First-principles data

| compound | symmetry | system | expt. | method | calculated bandgap [eV] |
|---|---|---|---|---|---|
| mercuric peroxide (HgO$_{2}$) | Pa$\bar{3}$, #205 | - | - | r²SCAN | 0.00 |
| CsNa$_{2}$Bi | Pmmn, #59 | -1.5% uniaxial strain along [010] | - | r²SCAN | 0.37 |
| CdGeP2 | P-4m2 | - | CdGeP2 (chalcopyrite, I-42d): band gap = 1.8 eV (298 K) | HSE06 | 0.50 |
| Ra$_{2}$ZrSnO$_{6}$ | Fm$\bar{3}$m, #225 | - | - | HISS+SOC | 6.77 |